Calculated properties

We ran r2SCAN on HSE06 geometries on Au on Si's site next to Sn on Si's site in diamond cubic Si (Fd-3m) (charge 0, spin 1/2, about Cs symmetry) and found that its total spin-up minus spin-down population of the Au atoms is 0.16 electrons, its total spin-up minus spin-down population of the Si atoms is 0.83 electrons and its total spin-up minus spin-down population of the Sn atoms is 0.01 electrons.